According to AM05, trigonal W2MoGeC4 (space group No. 156) ((11-20) plane strained biaxially by +1%) has an electronic density of states near the Fermi level (within about 0.2 eV) of 0.509 states/eV per atom. According to AM05, γ-molybdenum monocarbide (space group No. 187) ((10-10) biaxial strain, ε∥ = +3%, ε⊥ = 0) has an electronic density of states near the Fermi level (within about 0.2 eV) of 0.233 states/eV per atom and an avg. Fermi velocity vF of 5.102 10⁵ m/s. At the HSE06 level, orthorhombic Nb2PtAl3 intermetallic (space group No. 65) ((001) plane strained biaxially by +2%) shows an electronic density of states near the Fermi level (within about 0.2 eV) of 0.324 states/eV per atom, a ΔE vs. the undeformed cell of 9.562 meV atom⁻¹ and a mean in-plane stress σ∥ (positive = tensile) of 3.569 GPa. According to HSE06, tetragonal SnGe3Pb6 (space group No. 119) has an electronic density of states near the Fermi level (within about 0.2 eV) of 0.183 states/eV per atom. According to LDA, Y4Sc2C3 (space group C2/m) has an electronic density of states near the Fermi level (within about 0.2 eV) of 0.915 states/eV per atom. According to LAK, tetragonal VNb2CN2 (space group No. 139) has an electronic density of states near the Fermi level (within about 0.2 eV) of 0.481 states/eV per atom. At the r2SCAN level, MoAs2 (space group C2/m) (+4.5% uniaxial strain along [001], other dimensions held) shows an electronic density of states near the Fermi level (within about 0.2 eV) of 0.286 states/eV per atom, a ΔE vs. the undeformed cell of 26.65 meV atom⁻¹ and a σ (uniaxial, tension positive) of 10.86 GPa. According to HSE12, orthorhombic WMoAl2 intermetallic (space group No. 65) has an electronic density of states near the Fermi level (within about 0.2 eV) of 0.410 states/eV per atom and an avg. Fermi velocity vF of 8.948 10⁵ m/s. At the PBEsol level, Ca3Cd2 (space group Immm) shows an electronic density of states near the Fermi level (within about 0.2 eV) of 0.834 states/eV per atom, a VRH shear modulus G of 12.37 GPa, a Young's modulus (Voigt–Reuss–Hill average) of 32.55 GPa, a free-carrier plasma energy averaged over all directions of 4.371 eV, a bulk resistivity × MFP, directional mean of 14.77 10⁻¹⁶ Ω m² and a Poisson's ratio (Voigt–Reuss–Hill average) of 0.316. At the HSE06 level, VCr2 (space group Fd-3m) shows an electronic density of states near the Fermi level (within about 0.2 eV) of 0.702 states/eV per atom. At the mBEEF level, rhombohedral potassium cobalt telluride KCoTe2 (space group No. 160) (using the KCoSe2 cell parameters) shows an electronic density of states near the Fermi level (within about 0.2 eV) of 0.221 states/eV per atom and an avg. Fermi velocity vF of 2.207 10⁵ m/s. At the PBEsol level, TiPtHg (space group P4/nmm) shows an electronic density of states near the Fermi level (within about 0.2 eV) of 0.898 states/eV per atom, a VRH shear modulus G of 37.54 GPa, a Young's modulus (Voigt–Reuss–Hill average) of 102.7 GPa, a C11 of 174.3 GPa, a C12 of 138.1 GPa and a C13 of 110.3 GPa. At the r2SCAN+rVV10 level, tetragonal Rb2In2PbSn intermetallic (space group No. 99) (shear strain of +1.8% between the [001] and [110] directions) (remark: doubtful) shows an electronic density of states near the Fermi level (within about 0.2 eV) of 0.182 states/eV per atom. According to PBEsol+SOC, trigonal HfTi3Al2 intermetallic (space group No. 164) has an electronic density of states near the Fermi level (within about 0.2 eV) of 1.034 states/eV per atom. At the r2SCAN-L level, hexagonal magnesium acetylide (space group No. 191) (using the MgB2 cell parameters) shows an electronic density of states near the Fermi level (within about 0.2 eV) of 0.430 states/eV per atom and an avg. Fermi velocity vF of 7.314 10⁵ m/s. According to rMS-RPBEl, tetragonal TaRu5 intermetallic (space group No. 123) (using the TaCu5 cell parameters) has an electronic density of states near the Fermi level (within about 0.2 eV) of 0.922 states/eV per atom. At the HSE06 level, CuGePSe (space group R3m) shows an electronic density of states near the Fermi level (within about 0.2 eV) of 0.032 states/eV per atom. According to OFR2, CsCl-type RhIn (space group No. 221) ((110) plane strained biaxially by -0.8%) has an electronic density of states near the Fermi level (within about 0.2 eV) of 0.594 states/eV per atom, an avg. Fermi velocity vF of 4.059 10⁵ m/s, a ΔE vs. the undeformed cell of 2.687 meV atom⁻¹ and a mean in-plane stress σ∥ (positive = tensile) of -2.152 GPa. At the LDA level, tetragonal lanthanum magnesium zinc nitride La2MgZnN (space group No. 123) (at 1.5 GPa) shows an electronic density of states near the Fermi level (within about 0.2 eV) of 0.687 states/eV per atom. According to LDA, cubic Co7Al intermetallic (space group No. 225) (uniaxial strain ε = -0.75% along [001]) has an electronic density of states near the Fermi level (within about 0.2 eV) of 1.474 states/eV per atom, an electron spin polarization in an energy window around EF of -56.92 % and a highest spin magnetic moment among all atomic sites of 1.415 μ_B. According to HSE12s, tetragonal Hf3TiC2N2 (space group No. 99) has an electronic density of states near the Fermi level (within about 0.2 eV) of 0.188 states/eV per atom. At the rev-vdW-DF2 level, In2Ga2TiN5 (space group R3m) shows an electronic density of states near the Fermi level (within about 0.2 eV) of 0.254 states/eV per atom, an electron spin polarization in an energy window around EF of -2.43 % and a highest spin magnetic moment among all atomic sites of 0.439 μ_B. At the r2SCAN+SOC level, VWCN (space group P3m1) (+1.6% uniaxial strain along [11-20], other dimensions held) shows an electronic density of states near the Fermi level (within about 0.2 eV) of 0.183 states/eV per atom, an avg. Fermi velocity vF of 2.652 10⁵ m/s, a ΔE vs. the undeformed cell of 5.049 meV atom⁻¹ and a σ (uniaxial, tension positive) of 10.36 GPa. At the LDA level, PdAuIn2 (space group Fm-3m) shows an electronic density of states near the Fermi level (within about 0.2 eV) of 0.245 states/eV per atom and an avg. Fermi velocity vF of 11.46 10⁵ m/s. At the vdW-DF-cx level, tetragonal V2WRh intermetallic (space group No. 123) shows an electronic density of states near the Fermi level (within about 0.2 eV) of 1.073 states/eV per atom. At the HSE06 level, hexagonal Ru7Ir intermetallic (space group No. 187) shows an electronic density of states near the Fermi level (within about 0.2 eV) of 0.604 states/eV per atom. According to HISS, epsilon-tantalum nitride (space group No. 189) (at 4 GPa) has an electronic density of states near the Fermi level (within about 0.2 eV) of 0.058 states/eV per atom. At the HSE06 level, trigonal yttrium zirconium tin carbide YZrSnC (space group No. 164) shows an electronic density of states near the Fermi level (within about 0.2 eV) of 0.330 states/eV per atom, a VRH shear modulus G of 68.56 GPa, a Young's modulus (Voigt–Reuss–Hill average) of 169.7 GPa, a C11 of 200.2 GPa, a C12 of 66.34 GPa and a C13 of 57.45 GPa. At the HISS level, orthorhombic vanadium disilicide (space group No. 70) (using the TiSi2 cell parameters) shows an electronic density of states near the Fermi level (within about 0.2 eV) of 0.234 states/eV per atom. At the HSE06 level, tetragonal barium ruthenium phosphide BaRuP (space group No. 129) shows an electronic density of states near the Fermi level (within about 0.2 eV) of 0.453 states/eV per atom. At the vdW-DF3-opt1 level, L12 titanium trialuminide (space group No. 221) shows an electronic density of states near the Fermi level (within about 0.2 eV) of 0.587 states/eV per atom and an avg. Fermi velocity vF of 5.194 10⁵ m/s. According to HSE06, tetragonal ZrPtPd2 intermetallic (space group No. 123) has an electronic density of states near the Fermi level (within about 0.2 eV) of 0.192 states/eV per atom, an avg. Fermi velocity vF of 3.869 10⁵ m/s, a VRH shear modulus G of 96.07 GPa, a Young's modulus (Voigt–Reuss–Hill average) of 249.2 GPa, a C11 of 309.7 GPa and a C12 of 167.9 GPa.